First-principles data

crystal, theory, remark, result
F-43m GaSb(111)A on P-3m1 Ge2Sb2Te5(0001), r2SCAN+rVV10, -, separation work 0.453 J m-2; shortest film–substrate distance 2.89 angstrom; interface dipole Δ -0.123 eV
"R-3m Bi(01-15) on C2/c MgGeO3(11-1), fit 3", r2SCAN+rVV10, this method failed a lab check: work of separation, separation work 0.536 J m-2
"hexagonal La(0001) grown on Er(0001), coincidence cell 2", r2SCAN+rVV10, -, separation work 2.18 J m-2; shortest film–substrate distance 3.51 angstrom; work function difference (La minus Er) -0.0268 eV
Sn(110) grown on Ca4As2O(001), r2SCAN+rVV10, this method failed a lab check: work of separation, separation work 0.725 J m-2
tetragonal ZrO2(100) grown on cubic ZnS(100), r2SCAN+rVV10, -, separation work 1.09 J m-2; shortest film–substrate distance 1.94 angstrom; interface dipole Δ -1.18 eV
"Fm-3m Rh(111) on R-3m KLaO2(0001), fit 2", r2SCAN+rVV10, this method failed a lab check: work of separation, separation work 0.485 J m-2
HoHg(100) grown on BaTe(100), r2SCAN+rVV10, this method failed a lab check: work of separation, separation work 0.822 J m-2
I4/mmm Pt2Si(112) on Fm-3m K2O(111), r2SCAN+rVV10, this method failed a lab check: work of separation, separation work 0.670 J m-2
"ZrSiS(001) grown on GeAsSe(001), coincidence cell 2", r2SCAN+rVV10, this method failed a lab check: work of separation, separation work 0.276 J m-2
Sn(100) grown on tetragonal GeO2(110), r2SCAN+rVV10, this method failed a lab check: work of separation, separation work 1.03 J m-2
Mo5Si3(110) grown on BeTe(110), r2SCAN+rVV10, this method failed a lab check: work of separation, separation work 1.66 J m-2
"hexagonal NbN(10-10) grown on CoGa(110), coincidence cell 2", r2SCAN+rVV10, -, separation work 2.16 J m-2; shortest film–substrate distance 1.95 angstrom; work function difference (NbN minus CoGa) 0.515 eV
In(101)/VC(001) (rock salt type), r2SCAN+rVV10, -, ideal work of separation (W_sep) 1.25 J m-2; interfacial work of adhesion (bounded above by 2γ of the metal) 1.03 J m-2; equilibrium contact angle 0 °; interfacial separation 2.47 angstrom
Mg(0001) grown on Ti5Se4(110), r2SCAN+rVV10, -, separation work 0.815 J m-2; shortest film–substrate distance 2.85 angstrom; work function difference (Mg minus Ti5Se4) 0.236 eV
"cubic CdSe(100) grown on BaSnO3(100), coincidence cell 3", r2SCAN+rVV10, -, separation work 1.20 J m-2; shortest film–substrate distance 2.36 angstrom; interface dipole Δ 0.465 eV
"P3112 V6C5(0001) on Im-3m W(110), fit 2", r2SCAN+rVV10, -, separation work 6.00 J m-2; shortest film–substrate distance 1.97 angstrom; work function difference (V6C5 minus W) 0.417 eV